r2SCAN+U+rVV10 shifted to the HSE06 gap run on RbTiBr3 in P-1, No. 2 finished: n(589 nm) at 12° from c = 1.86, index of refraction at 589 nm for polarization perpendicular to the ac-plane = 1.87, refractive index n at 6° from [100] (λ = 589 nm) = 1.94
r2SCAN+rVV10 shifted to the HSE06 gap run on Ba6RhP2Br3 in C2/m, No. 12 finished: refractive index approximately perpendicular to (001) at a wavelength of 589 nm = 3.28, refractive index n at 4° from [100] (λ = 589 nm) = 3.56, refractive index at 589 nm for light polarized along b = 3.62
r2SCAN+rVV10 shifted to the HSE06 gap run on Na3Er2SbTe6 in C2/m, No. 12 finished: RI (λ = 589 nm, ⊥ ab plane) = 3.17, refractive index at 589 nm for light polarized along b = 3.71, a-axis refractive index at 589 nm = 3.74
r2SCAN shifted to the HSE06 gap run on Li3Y3SnS8 in R-3m, No. 166 finished: real part of the refractive index at 589 nm with the electric field perpendicular to c = 2.57, refractive index along the c axis at 589 nm = 2.39
r2SCAN+rVV10 shifted to the HSE06 gap run on RbUO3I in P2_1/m, No. 11 finished: refractive index n at 15° from [100] (λ = 589 nm) = 1.97, n(589 nm) at 27° from c = 2.19, refractive index at 589 nm for light polarized along b = 2.26
r2SCAN shifted to the HSE06 gap run on CaZrO3 in Pnma, No. 62 finished: a-axis refractive index at 589 nm = 2.02, refractive index at 589 nm for light polarized along b = 2.08, refractive index along the c axis at 589 nm = 2.08 [measured: refractive index 2.05 (orthorhombic perovskite, at 589 nm, least principal value)]
r2SCAN+U shifted to the HSE06 gap run on alpha-Sr2CrO4 in I4/mmm, No. 139 finished: real part of the refractive index at 589 nm with the electric field perpendicular to c = 2.24, refractive index along the c axis at 589 nm = 2.31
r2SCAN+rVV10 shifted to the HSE06 gap run on Tl2TiBr5Cl in I4mm finished: real part of the refractive index at 589 nm with the electric field perpendicular to c = 2.48, refractive index along the c axis at 589 nm = 2.49
r2SCAN shifted to the HSE06 gap run on PrScTeO6 in P-31c finished: real part of the refractive index at 589 nm with the electric field perpendicular to c = 1.93, refractive index along the c axis at 589 nm = 1.87
r2SCAN shifted to the HSE06 gap run on Ba7Rh(BO3)6 in R-3 finished: real part of the refractive index at 589 nm with the electric field perpendicular to c = 2.11, refractive index along the c axis at 589 nm = 2.52
r2SCAN+U shifted to the HSE06 gap run on FeAu2InO6 in C2/c, No. 15 finished: refractive index along the c axis at 589 nm = 2.26, refractive index at 589 nm for light polarized along b = 2.79, RI (589 nm, ⊥ bc plane) = 2.83
r2SCAN shifted to the HSE06 gap run on Ba4B11O20F in Cmc2_1, No. 36 finished: a-axis refractive index at 589 nm = 1.63, refractive index at 589 nm for light polarized along b = 1.65, refractive index along the c axis at 589 nm = 1.63